amorphous InGaZnO4, O atom (bonded to 2 In and 1 Ga; 3.45 Å from the defect) at interstitial H (charge -1; as a hydroxyl; nearest metals In at 2.6 Å, Zn at 2.6 Å, Ga at 2.7 Å, In at 2.7 Å and In at 2.7 Å) by r2SCAN (remark: such values missed their lab check; a learned potential made the glass; metals trap two of the electrons, and in HSE06 such forms are almost never as stable as charge +1) → ¹⁷O quadrupole coupling C_Q (eQV_zz/h) 6.04 MHz, EFG tensor asymmetry 0.46